Calculated properties

Ga4GeSb2Se in I-42m
functional: r2SCAN+rVV10
computed min. direct gap: 0.37 eV
computed E_g^SOC: 0.19 eV

ScGa2MoO6 in C2/c
functional: r2SCAN+U shifted to the HSE06 gap
static refractive index n(0): 2.02
clamped-ion dielectric permittivity ε(∞): 4.06
589 nm refractive index: 2.07
double refraction at long wavelengths: 0.080
589 nm birefringence: 0.088
Abbe number: 25

TlCrI4 in C2/c
functional: r2SCAN+U+rVV10
magnitude of the spin contribution to the chromium magnetic moment in the presence of SOC: 3.20 Bohr magnetons

Mn2Fe2IrPtAl2 in P-4m2
functional: r2SCAN meta-GGA
per-atom electron population of the occupied Pt(5d) states: 9.0
band center ε_5d − E_F of occupied Pt states: -4.33 eV
per-atom electron population of the occupied Al(3p) states: 2.6
band center ε_3p − E_F of occupied Al states: -3.98 eV

Cu2CdSiTeSe3 in Cm
functional: r2SCAN meta-GGA
centre of gravity of the occupied Te 5s states with respect to the top of the valence band: -11.68 eV
per-atom electron population of the occupied Te(5p) states: 4.6
centre of gravity of the occupied Te 5p states with respect to the top of the valence band: -3.13 eV
per-atom electron population of the occupied Se(4p) states: 4.8
centre of gravity of the occupied Se 4p states with respect to the top of the valence band: -3.77 eV

LaPd2SnBi in P4/nmm
functional: HSE06 hybrid DFT
computed E_g^SOC: 0.00 eV

CuV2(NH3)2O6 in P2/c
functional: r2SCAN+U
magnetic moment: 0.0 μ_B/atom

Ca2CuO2Br in R-3m
functional: r2SCAN meta-GGA
per-atom electron population of the occupied Cu(3d) states: 9.6
centre of gravity of the occupied Cu 3d states with respect to the top of the valence band: -1.02 eV
per-atom electron population of the occupied O(2p) states: 5.3
centre of gravity of the occupied O 2p states with respect to the top of the valence band: -2.78 eV
per-atom electron population of the occupied Br(4p) states: 5.7
centre of gravity of the occupied Br 4p states with respect to the top of the valence band: -3.22 eV

AgHfGe2O7 in C2
functional: r2SCAN meta-GGA
magnetic moment: 0.0 μ_B/atom

Pd8AuSn6 in R-3
functional: r2SCAN meta-GGA
bare intraband plasma frequency ħω_p: 5.44 eV
unscreened plasma energy (minimum over polarisation directions): 5.17 eV
energy of the lowest plasmon mode: 12.00 eV
−Re(ε)/Im(ε) at a wavelength of 633 nm: 0.69
absorptance averaged over the solar spectrum in the opaque limit: 30 %
luminous transmittance T_lum for a 10 nm thin film: 32 %

Ac2Pu2O7 in Fd-3m
functional: r2SCAN+U
magnitude of the spin contribution to the plutonium magnetic moment in the presence of SOC: 3.41 Bohr magnetons
total m_s (with SOC): 7.68 μB per formula unit

Mn2TaSe6 in C2/m
functional: r2SCAN+rVV10
remark: metallic, and in good metals electrons carry most of the heat
B/G: 1.67
longitudinal sound velocity: 3.20 km/s
transverse sound velocity: 1.84 km/s
average sound speed v_avg: 2.05 km/s
Debye characteristic temperature: 218 K
glass limit of κ_lat: 0.49 W/m·K

Cs2La2US6 in C2/m
functional: r2SCAN+rVV10
magnitude of the spin contribution to the uranium magnetic moment in the presence of SOC: 1.77 Bohr magnetons

Cs3Tl2I2Br5 in I4/mmm
functional: r2SCAN+rVV10
N_6s(E_F) of Tl in states/(eV·Tl atom): 0.46
N_6p(E_F) of Tl in states/(eV·Tl atom): 0.059
N_5p(E_F) of I in states/(eV·I atom): 0.23
N_4p(E_F) of Br in states/(eV·Br atom): 0.20

La4BiSbSe2 in P2/m
functional: r2SCAN+rVV10
elastic tensor component C46: 22.7 GPa

TiNb in P4/nmm
functional: r2SCAN meta-GGA
mean atomic volume: 18 Å³/atom

AgMnS2 in C2/m
functional: r2SCAN meta-GGA
magnetic moment: 0.0 μ_B/atom

Mn2Cr(PO4)3 in C2/c
functional: r2SCAN+U
Cr quadrupolar coupling magnitude: 13.5 MHz
maximum chromium nuclear quadrupole resonance (NQR) frequency: 7.10 MHz

Ni7Ge in Fm-3m
functional: r2SCAN meta-GGA
principal EFG component V_zz at the Ge site: 0.00 ×10²¹ V/m²

C7H14Cl2N4O2Zn in P-1
functional: r2SCAN+rVV10
band-gap shift per unit pressure: -73.2 meV/GPa
computed volume deformation potential of the band gap a_V: 0.82 eV
computed direct band gap deformation potential ∂E_g,dir/∂ln V: 0.87 eV
bulk modulus: 11.2 GPa

MgCu5Zn2 in Immm
functional: r2SCAN meta-GGA
N_3d(E_F) of Cu in states/(eV·Cu atom): 0.090
N_3d(E_F) of Zn in states/(eV·Zn atom): 0.007

Ca2PbHfO6 in P2_1/c
functional: HSE06 hybrid DFT
computed min. direct gap: 4.13 eV
computed E_g^SOC: 3.89 eV
computed minimum direct band gap with spin-orbit coupling: 4.15 eV

Nb2IrGa3 in P6_3/mmc
functional: r2SCAN meta-GGA
C_abs/V of a small sphere in water (400–700 nm): 12 μm²/μm³
C_abs/V of a small sphere in water (700–1350 nm): 5.0 μm²/μm³

SrLa2TeO7 in P21/c
functional: r2SCAN shifted to the HSE06 gap
direct optical absorption onset E_onset at 1 μm⁻¹: 5.15 eV
computed onset–gap separation (E_onset − E_gap): 0.34 eV
direct optical absorption onset E_onset at 10 μm⁻¹: 5.78 eV
α_direct at λ = 589 nm: 0.00 per μm
maximum theoretical PV efficiency for a 0.5-micrometer-thick absorber (direct absorption only): 0.0 %

KAsClF3 in P-1
functional: r2SCAN meta-GGA
elastic tensor component C11: 28.8 GPa
elastic tensor component C12: 10.4 GPa
elastic tensor component C13: 15.2 GPa
elastic tensor component C22: 28.8 GPa
elastic tensor component C23: 13.2 GPa
elastic tensor component C33: 37.3 GPa

La2Pd3 in Cmce
functional: r2SCAN meta-GGA
NN Pd–Pd separation: 2.76 Å
nearest-neighbour bond length d(La–Pd): 2.98 Å

CaCoAs2O7 in P2_1/c
functional: r2SCAN+U
magnetic moment: 0.0 μ_B/atom

Nb3W5 in Im-3m
functional: r2SCAN meta-GGA
Bader volume averaged over Nb sites: 13.9 Å3
Bader volume averaged over W sites: 18.1 Å3

C10H6Br2Cl2CuI2N2 in C2/c
functional: r2SCAN+rVV10
magnitude of the spin contribution to the copper magnetic moment in the presence of SOC: 0.59 Bohr magnetons
total m_s (with SOC): 1.00 μB per formula unit

Ag2Br3Cl6 in C2/c
functional: r2SCAN+rVV10
mean atomic volume: 27 Å³/atom

CoPd4Pt3 in C2/m
functional: r2SCAN meta-GGA
enthalpy of formation: 0.0 eV per atom

LiCeIn2Br6 in P2_1/c
functional: r2SCAN+U
enthalpy of formation: -1.5 eV per atom